Calculated properties

## Ru(0001) (clean surface), reaction Ru(EtCp)2 → C14H17Ru* + H* (by C-H scission; Ru(EtCp)2 = bis(ethylcyclopentadienyl)ruthenium) at a full inhibitor layer of hexamethyldisilazane (bound by SiMe3(NHSiMe3) → Si2C6H18N* + ½ H2; 1.9 per nm²), less one molecule per cell,, 1.57 nm² surface unit cell
optB88-vdW//r2SCAN+rVV10 results
remark: not checked against measurements; other bonds change too
reaction energy (from the separated reactants to the adsorbed products): -1.48 eV